DFT results

| Compound | Space group | Functional | Electron phonon coupling lambda | Three lowest branches share of lambda [%] | Superconducting temperature without 4f moments [K] | Superconducting temperature anisotropic without 4f moments [K] | Sommerfeld coefficient with phonon enhancement [mJ/(K² mol of formula units)] | States of both spins at Fermi level [per eV per atom] |
|---|---|---|---|---|---|---|---|---|
| PrTl | Pm-3m | DFT-r2SCAN | 0.28 | 68 | 0.00 | 0.00 | 4.0 | 0.67 |